## Fe7Pd [I4/mmm]
r2SCAN+rVV10 results
volume: 12.2 Å³/atom

## cubic Ba₂UMnO₆ (barium uranium manganese oxide) [Fm3̄m]
PBEsol+U results
largest spin moment on one atom: 3.647 μB